DFT results

tetragonal Cd₂SnSiP₄ [I-4], ε_biax = +1.2% in the (110) plane
functional: r2SCAN meta-GGA
ε_s: 13.2

MgO [R3m]
functional: HSE06 hybrid DFT
computed band-gap energy: 5.21 eV
experiment: MgO (rock salt, Fm-3m): band gap 7.7 eV

tetragonal MoFe₂ScN [P4/mmm]
functional: SevenNet-l3i5 (machine-learned potential)
remark: not the ground state
isotropic shear modulus μ (Hill approximation): 46.20 GPa
polycrystalline Young's modulus (Hill): 127.3 GPa
elastic stiffness coefficient c11: 274.9 GPa
elastic stiffness coefficient c12: 153.6 GPa
elastic stiffness coefficient c13: 108.2 GPa
elastic stiffness coefficient c33: 279.7 GPa

cubic HfAuZn₂ [F-43m], at the lattice parameters of HfPdZn₂
functional: rSCAN
average DOS within approximately ±0.2 eV of the Fermi level: 0.298 states/eV per atom
⟨v_F⟩: 7.668 10⁵ m/s

Zn2SnTe4 [P-42m]
functional: PET-MAD-S 1.6 (machine-learned potential)
formation enthalpy: -0.40 eV/atom

monoclinic Ca₂CrSbO₆ [C2/m]
functional: HISS
average volume per atom: 11.3 Å^3/atom

rhombohedral Ag₄CaSb₂ [R-3m]
functional: HSE06 hybrid DFT
average volume per atom: 22.6 Å^3/atom

tetragonal Mo₂IrRh [P4/mmm], ε_biax = +2.4% in the (001) plane
functional: DFT (PBEsol)
average DOS within approximately ±0.2 eV of the Fermi level: 0.526 states/eV per atom
⟨v_F⟩: 6.744 10⁵ m/s
E(ε) − E(0): 26.83 meV/atom
avg. in-plane stress (+ = tension): 12.40 GPa

monoclinic In₂GaP₂As [C2]
functional: DFT (PBEsol)
formation enthalpy: -0.25 eV/atom

monoclinic CsAuSe₃ [C2/c]
functional: PET-OMat-S (machine-learned potential)
formation enthalpy: -0.51 eV/atom

tetragonal Na₂Mg₂SbAs [P4/nmm], (2+2) SL
functional: DFT (PBEsol)
remark: doubtful
ε_s: 19.1

Ti3Ir2Ga3 [P-62m], on the lattice of Ti3Co2Ga3
functional: HSE06 hybrid DFT
remark: without LO-TO splitting
maximum zone-center phonon frequency (no LO-TO splitting): 383 cm^-1

rhombohedral Ir₃Au [R-3m], ε_biax = +2% in the (0001) plane, all other strains zero
functional: r²SCAN+SOC
average DOS within approximately ±0.2 eV of the Fermi level: 0.940 states/eV per atom
⟨v_F⟩: 4.650 10⁵ m/s

monoclinic KNaGe₂H₆ [Pm]
functional: r²SCAN+D3(BJ)-ATM
average volume per atom: 14.8 Å^3/atom

tetragonal MgPt₂In [P4/mmm]
functional: DFT (PBEsol)
average volume per atom: 16.3 Å^3/atom

orthorhombic CaScZn₄ [Pmmm], ε_biax = -2% in the (001) plane
functional: HSE06 hybrid DFT
computed band-gap energy: 0.00 eV

orthorhombic Au₃Cu₅ [Cmmm], under an applied pressure of 6 GPa
functional: DFT (PBEsol)
remark: without LO-TO splitting
maximum zone-center phonon frequency (no LO-TO splitting): 232 cm^-1

rhombohedral LaGaSe₂ [R-3m]
functional: r2SCAN meta-GGA
remark: without LO-TO splitting
maximum zone-center phonon frequency (no LO-TO splitting): 158 cm^-1

V3Hg [Pm-3n]
functional: DFT (PBEsol)
elastic stiffness coefficient c44: 33.44 GPa
maximum local spin moment: 0.332 μB
ν (Hill average): 0.367
longitudinal sound speed in the polycrystalline material: 4.981 km/s
speed of sound (shear waves, polycrystal): 2.284 km/s
Debye temperature from elastic wave velocities: 314.3 K

tetragonal AuLiCuPSe₄ [I-4]
functional: PBEsol+D4
average volume per atom: 21.2 Å^3/atom

tetragonal Al₃N₂As [I-4m2]
functional: HSE06 hybrid DFT
average volume per atom: 13.6 Å^3/atom

wolframite nickel tungstate, ε_biax = +3% in the (100) plane, all other strains zero
functional: HSE06 hybrid DFT
remark: not the ground state
mean NN distance: 1.886 angstrom
shortest bond length from W to its first coordination sphere: 1.796 angstrom
first-shell W bond distance (max.): 2.154 angstrom

tetragonal Ti₃Se₂ [I4/mmm], at the lattice parameters of Hf₃Se₂
functional: rVV10
remark: without LO-TO splitting
maximum zone-center phonon frequency (no LO-TO splitting): 314 cm^-1

monoclinic Ag₂PbBr₄ [C2/m]
functional: TASK
average electron effective mass: 0.53 m₀

monoclinic Ga₃Al₂Bi₃Sb₂ [C2], ε_biax = +2.4% in the (001) plane, all other strains zero
functional: SevenNet-l3i5 (machine-learned potential)
E(ε) − E(0): 9.031 meV/atom
avg. in-plane stress (+ = tension): 1.829 GPa

triclinic Sr₄ZrPb₃O₁₂ [P-1], ε_biax = +1.6% in the (010) plane
functional: CHGNet 0.3.0 (machine-learned potential)
E(ε) − E(0): 3.281 meV/atom
avg. in-plane stress (+ = tension): 2.159 GPa

monoclinic Pb₂HgSn₃Se₆ [C2/m], -3% uniaxial strain parallel to [010]
functional: r2SCAN meta-GGA
E(ε) − E(0): 4.073 meV/atom
uniaxial stress σ (positive in tension): -1.453 GPa

monoclinic MoBiAs [C2/m]
functional: DFT (PBEsol)
bulk modulus K: 61 GPa

NaMg2AlS4 [I-42m], -2.4% biaxial strain in the (100) plane
functional: DSH
computed band-gap energy: 5.53 eV

tetragonal CdCl₂ (cadmium chloride) [P4₂/mnm]
functional: HSE06 hybrid DFT
ρ_calc: 3.925 g/cm³
mean NN distance: 2.620 angstrom
a: 6.275 angstrom
c-axis lattice parameter: 3.940 angstrom
average distance from the Cd site to its 6 nearest neighbors: 2.650 angstrom
experiment: CdCl2 (hexagonal, R-3m): density 4.05 g/cm³

monoclinic In₄Se₃S [Cm]
functional: rVV10
isotropic shear modulus μ (Hill approximation): 14.43 GPa
polycrystalline Young's modulus (Hill): 37.06 GPa
ν (Hill average): 0.284

HfNiGa [I4mm]
functional: DFT (PBEsol)
intrinsic resistivity at 300 K: 45.7 μΩ cm